Within MN15, CaMg2NBi (space group P4/mmm) is found to have a calculated energy band gap of 1.6 eV.